[detailed balance with unit sticking on rev-vdW-DF2] Ru(10-11) with adsorbed HCHO (remark: this method missed its lab check on binding energies): log10 of the rate constant for desorption in s⁻¹ at 200 °C = -3.0, log10 of the rate constant for desorption in s⁻¹ at 300 °C = 0.6, log10 of the rate constant for desorption in s⁻¹ at 400 °C = 3.1
[detailed balance with unit sticking on RPBE//rev-vdW-DF2] CH2NH adsorbed on Si-terminated IrSi(011) (axes b < a < c) (remark: the same calculation in rev-vdW-DF2 missed its lab check on binding energies): log10 of the rate constant for desorption in s⁻¹ at 200 °C = 8.7, log10 of the rate constant for desorption in s⁻¹ at 300 °C = 10.3, log10 of the rate constant for desorption in s⁻¹ at 400 °C = 11.4
[detailed balance with unit sticking on RPBE//rev-vdW-DF2] MoCl5 adsorbed on Mo/Si-terminated tetragonal MoSi2(110) (remark: the same calculation in rev-vdW-DF2 missed its lab check on binding energies): log10 of the rate constant for desorption in s⁻¹ at 200 °C = -21.1, log10 of the rate constant for desorption in s⁻¹ at 300 °C = -14.3, log10 of the rate constant for desorption in s⁻¹ at 400 °C = -9.4
[detailed balance with unit sticking on optB88-vdW//rev-vdW-DF2] Ir(111) with adsorbed Zn(C2H5)2 (remark: the same calculation in rev-vdW-DF2 missed its lab check on binding energies; some starts fell apart, so it may be short-lived): log10 of the rate constant for desorption in s⁻¹ at 200 °C = -0.5, log10 of the rate constant for desorption in s⁻¹ at 300 °C = 2.8, log10 of the rate constant for desorption in s⁻¹ at 400 °C = 5.1
[detailed balance with unit sticking on rev-vdW-DF2] CH2NH adsorbed on Al-terminated γ-TiAl(110) (remark: this method missed its lab check on binding energies): log10 of the rate constant for desorption in s⁻¹ at 200 °C = 0.9, log10 of the rate constant for desorption in s⁻¹ at 300 °C = 3.9, log10 of the rate constant for desorption in s⁻¹ at 400 °C = 5.9
[detailed balance with unit sticking on r2SCAN+rVV10//rev-vdW-DF2] CH3CHCH2 on the mixed cobalt/silicon-terminated CoSi (100) surface (remark: the same calculation in rev-vdW-DF2 missed its lab check on binding energies; the slab's lower magnetic state isn't used): log10 of the rate constant for desorption in s⁻¹ at 200 °C = 2.4, log10 of the rate constant for desorption in s⁻¹ at 300 °C = 5.0, log10 of the rate constant for desorption in s⁻¹ at 400 °C = 6.7
[detailed balance with unit sticking on r2SCAN+rVV10//rev-vdW-DF2] CpH on Mo(321) (remark: the same calculation in rev-vdW-DF2 missed its lab check on binding energies): log10 of the rate constant for desorption in s⁻¹ at 200 °C = -13.6, log10 of the rate constant for desorption in s⁻¹ at 300 °C = -8.1, log10 of the rate constant for desorption in s⁻¹ at 400 °C = -4.3
[detailed balance with unit sticking on rev-vdW-DF2] NH3 adsorbed on Al/Ni-terminated NiAl(110) (remark: this method missed its lab check on binding energies): log10 of the rate constant for desorption in s⁻¹ at 200 °C = 6.7, log10 of the rate constant for desorption in s⁻¹ at 300 °C = 8.1, log10 of the rate constant for desorption in s⁻¹ at 400 °C = 9.1
[detailed balance with unit sticking on optB88-vdW//rev-vdW-DF2] cyclo[CH(SiH3)CHCHCHCH] adsorbed on Si/Ti-terminated C54-TiSi2(131) (axes a < b < c) (remark: the same calculation in rev-vdW-DF2 missed its lab check on binding energies): log10 of the rate constant for desorption in s⁻¹ at 200 °C = -4.0, log10 of the rate constant for desorption in s⁻¹ at 300 °C = 0.1, log10 of the rate constant for desorption in s⁻¹ at 400 °C = 2.9
[detailed balance with unit sticking on rev-vdW-DF2] CO adsorbed on W(110) (remark: this method missed its lab check on binding energies): log10 of the rate constant for desorption in s⁻¹ at 200 °C = -5.1, log10 of the rate constant for desorption in s⁻¹ at 300 °C = -1.4, log10 of the rate constant for desorption in s⁻¹ at 400 °C = 1.2
[detailed balance with unit sticking on rev-vdW-DF2] Ni(111) with adsorbed C2H6 (remark: this method missed its lab check on binding energies): log10 of the rate constant for desorption in s⁻¹ at 200 °C = 11.7, log10 of the rate constant for desorption in s⁻¹ at 300 °C = 12.0, log10 of the rate constant for desorption in s⁻¹ at 400 °C = 12.2
[detailed balance with unit sticking on optB88-vdW//rev-vdW-DF2] SiCl2F2 adsorbed on the Si-terminated TaSi2(10-12) surface (remark: the same calculation in rev-vdW-DF2 missed its lab check on binding energies): log10 of the rate constant for desorption in s⁻¹ at 200 °C = 12.1, log10 of the rate constant for desorption in s⁻¹ at 300 °C = 12.7, log10 of the rate constant for desorption in s⁻¹ at 400 °C = 13.1
[detailed balance with unit sticking on r2SCAN+rVV10//rev-vdW-DF2] ScCp3 adsorbed on Al/Sc-terminated Al3Sc(111) (remark: the same calculation in rev-vdW-DF2 missed its lab check on binding energies): log10 of the rate constant for desorption in s⁻¹ at 200 °C = 2.5, log10 of the rate constant for desorption in s⁻¹ at 300 °C = 5.1, log10 of the rate constant for desorption in s⁻¹ at 400 °C = 6.9
[detailed balance with unit sticking on optB88-vdW//rev-vdW-DF2] CH3I adsorbed on the Mo/N-terminated (001) surface of β-Mo2N (remark: the same calculation in rev-vdW-DF2 missed its lab check on binding energies): log10 of the rate constant for desorption in s⁻¹ at 200 °C = 3.2, log10 of the rate constant for desorption in s⁻¹ at 300 °C = 5.2, log10 of the rate constant for desorption in s⁻¹ at 400 °C = 6.5
[detailed balance with unit sticking on rev-vdW-DF2] NbF3 adsorbed on Si-terminated NbSi2(10-12) (remark: this method missed its lab check on binding energies; the surface itself rearranges; some starts fell apart, so it may be short-lived): log10 of the rate constant for desorption in s⁻¹ at 200 °C = -17.3, log10 of the rate constant for desorption in s⁻¹ at 300 °C = -11.0, log10 of the rate constant for desorption in s⁻¹ at 400 °C = -6.6
[detailed balance with unit sticking on RPBE//rev-vdW-DF2] Al(CH3)F2 adsorbed on the Al-terminated Al3Ti(110) surface (remark: the same calculation in rev-vdW-DF2 missed its lab check on binding energies): log10 of the rate constant for desorption in s⁻¹ at 200 °C = 5.1, log10 of the rate constant for desorption in s⁻¹ at 300 °C = 7.2, log10 of the rate constant for desorption in s⁻¹ at 400 °C = 8.6